CpH adsorbed on Si-terminated hexagonal MoSi2(10-11) | r²SCAN+rVV10//rev-vdW-DF2 (remark: the same calculation in rev-vdW-DF2 missed its lab check) | binding energy to the surface (negative if bound): -1.53 eV | formation energy with CH4(g) and H2(g) as reference states: 5.23 eV
purple plague (Fm-3m), fluorite lattice, pulled along [100], free to deform laterally and in shear | r2SCAN (remark: past the first instability in r2SCAN) | volume change at 17.5% tensile strain: 4.1 % | volume change at 20% tensile strain: 5.0 % | volume change at 22.5% tensile strain: 6.0 % | volume change at 25% tensile strain: 6.9 % | volume change at 27.5% tensile strain: 8.0 % | volume change at 30% tensile strain: 9.3 %
a-InGaZnO4 model prepared by cooling at 3 K/ps, In atom (neighbours O at 2.09, 2.10, 2.19, 2.20 and 2.22 Å; nearest metal Zn at 3.25 Å; 3.51 Å from the defect) at an O vacancy (charge +1; the missing O was bonded to 3 Ga; nearest metals Ga at 1.8 Å, Ga at 2.0 Å, Ga at 2.4 Å, Ga at 2.8 Å and Zn at 3.4 Å) | HSE06 on r²SCAN geometries (remark: a learned potential made the glass; this form is never the stable one in HSE06) | local s spin magnetization inside the PAW sphere: -0.001 electrons | α minus β p-electron population in the atom's PAW sphere: -0.001 electrons | net spin of d character in the atom's projector augmented-wave sphere: 0.000 electrons
HZO (Pc), Si_Hf, ordered alloy, lowest-energy configuration for each charge state | DD-r²SCAN (remark: not checked against measurements) | (0/1-) acceptor level above the valence band: 5.25 eV | rate of change with pressure of ET − EV for the (0/-1) level: -19 meV/GPa | pressure coefficient of the (0/-1) transition level relative to the conduction band, as depth below the CBM: 33 meV/GPa
one Co interstitial in organosilicate glass (SiCOH) with one CH3 per Si, charge +1, Fermi level at the gap centre, ⟨lowest-energy site⟩ averaged over the simulation cells | DD-PBE0 on r²SCAN geometries (remark: not checked against measurements; the glass is a bond-switching model) | solution energy relative to a free cobalt atom: -1.27 eV
disilicon dinitride oxide (Cmc21), B_Si, charge +1, spin 1, about C1 symmetry, nucleus: O with 2 Si at 1.61 to 1.65 Å, 2.68 Å from the atom with the most spin | HSE06 | ¹⁷O Fermi contact term: -6.15 MHz | ¹⁷O axial hyperfine parameter b with A∥ = a + 2b: -2.23 MHz | nuclear quadrupole coupling constant of ¹⁷O: -5.34 MHz | EFG asymmetry parameter η: 0.19 | Voronoi spin population of the atom: 0.025 electrons | integrated s spin density inside the atomic PAW sphere: 0.002 electrons
the reaction SiF2* → SiF* + F* on Mo(110) precovered with 10.7 O per nm², 1.12 nm² cell | harmonic transition-state theory on optB88-vdW//rev-vdW-DF2 (remark: the same calculation in rev-vdW-DF2 missed its lab check on clean surfaces' barriers; the layer has a lower arrangement that the search missed; the layer rearranges into a higher form than its reference, and a lower one may exist; any barrier to entering the layer is left out) | log₁₀ of the reaction probability per gas-surface collision at 300 °C, without blocking by the layer: 0.0
one Ir atom on free-standing single-layer h-BN with a one-ring hole of six atoms, mono-H-terminated at its 6 rim atoms | rev-vdW-DF2 on r²SCAN+rVV10 geometries (remark: not checked against measurements; the top is a crossing of two electronic states; a trap on the path costs more to leave; assumes that the spin changes freely; leaving the opening costs more; this method shows no barrier at that structure) | energy barrier for passing through the monolayer from the landing site: -0.25 eV
amorphous In-Ga-Zn oxide (In:Ga:Zn = 1:3:6), Ga atom (bonded to 4 O; 2.29 Å from the defect) at interstitial H (charge -1; as a hydroxyl; nearest metals Ga at 2.3 Å, Zn at 2.4 Å, Zn at 2.7 Å, Zn at 2.8 Å and In at 3.0 Å) | HSE06 on r²SCAN geometries (remark: such values missed their lab check; a learned potential made the glass; metals trap two of the electrons, and in HSE06 such forms are almost never as stable as charge +1) | ⁷¹Ga C_Q: -21.3 MHz
wurtzite AlN (P63mc), interstitial Fe | HSE06 (remark: a lower state may be missing; this method missed its lab check on levels) | emission bandwidth at room temperature for hole capture by a center of charge 0: 0.64 eV
(110) face of rhodium with one tantalum atom incorporated substitutionally in its first atomic layer | r²SCAN+rVV10 on rescaled rev-vdW-DF2 geometries (remark: the same calculation in rev-vdW-DF2 missed its lab check on pure metals) | substitution energy of Ta for Rh relative to bulk Ta and bulk Rh: -1.85 eV | impurity segregation energy, E(this site) − E(same site type 5.2 Å deep): 0.37 eV
amorphous In-Ga-Zn-O (In:Ga:Zn = 1:2:1), Ga atom (bonded to 4 O; to 5 O without the defect; 2.61 Å from the defect) at interstitial H (charge -1; as a hydroxyl; nearest metals Ga at 2.5 Å, Ga at 2.6 Å, Ga at 2.6 Å, In at 2.7 Å and Ga at 3.4 Å) | r2SCAN (remark: not checked against measurements; a learned potential made the glass; metals trap two of the electrons, and in HSE06 such forms are almost never as stable as charge +1; includes a lasting rearrangement of the glass; without the cell's charged background, about 0.2 eV higher per unit of positive charge; with the core hole its sign may differ) | initial-state Ga 1s core-level binding energy shift relative to the Ga average in the defect-free film: -0.14 eV | initial-state Ga 1s core-level binding energy shift relative to the same atom in the defect-free structure: 0.16 eV
isolated Sn atom on free-standing monolayer 1H-MoS2 containing a tilt grain boundary of misorientation angle 21.8° made of 5- and 7-membered rings with Mo-Mo homoelemental bonds | RPBE on r²SCAN+rVV10 geometries (remark: the same calculation in r2SCAN+rVV10 missed its lab check) | maximum binding energy over all sites, relative to the free atom (positive = bound): 2.60 eV | energy at the top of the pass-through barrier, relative to the atom far from the sheet: 0.58 eV | energy at the most stable site relative to an adatom on the pristine sheet: -1.97 eV | ETS for penetration vs. adatom on the pristine sheet: 1.21 eV
HF adsorbed on fluorinated bixbyite In2O3(111), with 3.4 bridging F per nm², coverage 0.56 per nm², reacted: split into F (on In) and H (on O), 1 F-H bond opened | HSE06-D3//r²SCAN+rVV10 (remark: not checked against measurements; other products may be lower) | reactive adsorption energy from the gas (negative if exothermic): -1.10 eV
gas-phase reaction Al(nPr)3 → Al(nPr)2 + nPr | a collision-limit estimate on r²SCAN-D4//PBE0-D3(BJ) (remark: not checked against measurements) | log10 k∞ (s⁻¹), upper bound, 200 °C: -11.7 | log10 k∞ (s⁻¹), upper bound, 300 °C: -5.9 | log10 k∞ (s⁻¹), upper bound, 400 °C: -1.9
O–P bond scission of PO* to O* + P* over the Si termination of NiSi2(111) | RPBE//rev-vdW-DF2 | activation energy (Ea) relative to the adsorbed reactant state: 0.72 eV